Simulation summary

compound, symmetry, case, functional, calculated energy gap [eV], expt.
Cd₃SSe₂, Cmc2₁, fixed Hg₃SSe₂ cell, HISS, 2.2, -
Ga₃BP₄, R3m, -, PBEsol, 0.7, -
ilmenite-type NaNbO3, R-3, -2% biaxial strain in the (0001) plane, PBE0, 6.5, unstrained NaNbO3 (Pbcm): band gap = 3.4 eV (photoconductivity)
Ta₄CuGa, I422, -, HSE06, 0.0, -
Mg₄IrCuGe₂, P-6m2, -, HSE06, 0.0, -
scheelite-type CaWO₄, -, -, DSH, 7.4, -
HfV₅W₂, I4/mmm, -, HISS, 0.0, -
Cu, Fm-3m, under uniaxial strain of +2% in the [001] direction, r2SCAN, 0.0, "unstrained Cu (Fm-3m): band gap = 0 eV (a metal, no gap)"
Zn₆SnO₈, Fm-3m, -, B1WC, 2.6, -
ordered AgIn₂.₅Al₀.₅, I4/mmm, -, HSE06, 0.0, -
ordered In₀.₂₅Ga₀.₇₅As, Cm, -, HSE06, 0.8, "In0.25Ga0.75As (alloy, F-43m): band gap = 1.18 eV (film, strained on GaAs, optical measurement)"
Mg₂GeO₄, P-3m1, -, r²SCAN-L, 3.8, "Mg2GeO4 (spinel, Fd-3m): optical gap = 5.1 eV (film, spectroscopic ellipsometry)"
ordered Sc₀.₆₂₅Ga₀.₃₇₅N, P4mm, fixed Sc₅Al₃N₈ cell, r2SCAN, 0.7, -
Ga₄CO₄, I-4, "+1.5% [110] uniaxial strain, lateral dimensions fixed", PBEsol, 2.0, -
MoAl₇, P2/m, -, HSE06, 0.0, -
Ag2Sn, P-1, -, HSEsol, 0.0, -